Calculated properties

[DD-RSH-CAM] Cu2CdSiSeS3 [Cm], N on Se's site (remark: further charges may be stable): E(−/0) - E_VBM = 1.25 eV, E_CBM - E(−/0) = 1.42 eV
[r2SCAN+rVV10 with HSE06 band edges] Ba₂GeSb₄S₁₀ [P4₂/mbc, No. 135], antisite Sb on the Ge sublattice (Sb_Ge): E(−/+) - E_VBM = 1.19 eV, E_CBM - E(−/+) = 0.67 eV
[r2SCAN+rVV10] (101̄1)-oriented HgK₄As₂ surface [R3̄m, No. 166], outermost layer K, subsurface K and As: azimuthally averaged tensile surface stress = 0.4 N/m
[HSE06] α-quartz silica [P3₂21, No. 154], N–Mg defect pair (N_O–Mg_Si) (remark: Mg_Si–N_O(-3) may not be converged; Mg_Si–N_O can rearrange into a lower defect): E(3−/2−) - E_VBM = 5.56 eV, E_CBM - E(3−/2−) = 2.22 eV
[r2SCAN] (001)-oriented Ni₂La₃Ge₄ surface [C2/m, No. 12], outermost layer Ge, subsurface La: vacuum work function = 3.5 eV
[r2SCAN] ZnMgS₂ [P4̄m2, No. 115], neutral Mg vacancy (V_Mg), Mg-rich: formation energy = 6.1 eV
[r2SCAN+rVV10] RhV2S6 [C2/m]: E_exf per unit area = 26.0 meV/Å^2, per-atom exfoliation energy = 77 meV/atom, monolayer DOS at EF = 0.34 per eV per atom, work function of the layer = 6.00 eV, layer height h from lowest to highest nucleus = 3.51 Å
[r2SCAN with HSE06 band edges] stillwellite-type barium borophosphate (remark: only lower bounds): p-type pinning energy E_pin(p) − E_VBM = 0.92 eV, n-type doping limit below the CBM = 2.37 eV
[HSE06] Pr4NS3Cl3 [P63mc], (10-10) surface, ending in S over 2 Cl, from the bulk band edges (remark: 4f levels left out): conduction band minimum below the vacuum level = 2.5 eV
[r2SCAN] (101̄)-oriented Nb₃S₅ surface [P1, No. 1], outermost layer Nb, subsurface 5 S: vacuum work function = 4.5 eV
[r2SCAN] Na2LiGaAs2 [Cmce], (110) surface, ending in Na over As and Ga, from the bulk band edges: IP = 4.2 eV
[r2SCAN] (001)-oriented Ga₂Zn₃CdAg₂S₈ surface [P1, No. 1], outermost layer S, subsurface 2 Zn, from the bulk band edges: conduction band minimum below the vacuum level = 4.3 eV
[HSE06] hexagonal BaAl2O4 [P63], (0001) surface, ending in Ba3O3 over BaO, from the bulk band edges: IP = 5.7 eV
[r2SCAN+rVV10] (001)-oriented Ba₈Sb₄H₂O surface [I4/mmm, No. 139], outermost layer Ba, subsurface Sb, from the bulk band edges: IP = 3.5 eV
[r2SCAN+rVV10 with HSE06 band edges] Cd₄SeS₃ [R3m, No. 160], Cd vacancy (V_Cd), site 3a at 0 0 0, in the growth that favours it most (remark: further charges may be stable): defect formation energy ΔHD,q (q = +2, EF = EV) = 1.61 eV, defect formation energy ΔHD,q (q = 0, EF = EV) = 2.10 eV, defect formation energy ΔHD,q (q = -1, EF = EV) = 2.30 eV, defect formation energy ΔHD,q (q = -2, EF = EV) = 3.52 eV
[HSE06] AlGa₃N₄ [P4̄3m, No. 215], C dopant on a N site (C_N): E(0/+) - E_VBM = 0.31 eV, E_CBM - E(0/+) = 3.32 eV, E(−/0) - E_VBM = 1.13 eV, E_CBM - E(−/0) = 2.50 eV
[r2SCAN] (001)-oriented Al₃CuAs₂Se₂ surface [P4̄m2, No. 115], outermost layer a half-occupied layer of Cu, subsurface Se: shift of the outer Cu atoms toward the vacuum, relative to the slab midplane = -1.21 Å
[r2SCAN with HSE06 band edges] AlRhFeTi [F4̄3m, No. 216], B dopant on an Al site (B_Al), in the growth that favours it most: formation energy ΔEf with the Fermi level at the center of the bandgap = 3.17 eV
[r2SCAN with HSE06 band edges] Cu₃Tb₃Sb₄ [I4̄3d, No. 220], vanadium dopant on a Cu site (remark: further charges may be stable): unpaired electron number in the q = 0 state = 4, unpaired electron number in the q = -1 state = 5
[r2SCAN] La2CrO6 [C2/c], neutral Cr vacancy, Cr-rich: formation energy = 9.5 eV
[RPA+ on r2SCAN's orbitals] hafnium oxide (HfO₂), Si interstitial migration, polar orthorhombic, q=+4 (remark: this method missed its lab check): Em along [0 0 1] = 1.77 eV
[HSE06] (310)-oriented skutterudite iridium triphosphide surface, outermost layer P (out of 3 P), subsurface 2 Ir, from the bulk band edges: conduction band minimum below the vacuum level = 3.7 eV
[r2SCAN+rVV10] AgCuZrTe3 [C2/m], (100) surface, ending in Cu over Te: shift of the outer Cu atoms toward the vacuum, relative to the slab midplane = -0.40 Å
[r2SCAN+rVV10 with HSE06 band edges] MgY₂Se₄ [Fd3̄m, No. 227], H interstitial (Hᵢ): E(−/+) - E_VBM = 1.39 eV, E_CBM - E(−/+) = 0.78 eV